Calculated properties

GGA-PBEsol gives monoclinic Au2Ag8In [C2/m] a mean atomic volume of 17.1 Å³/atom.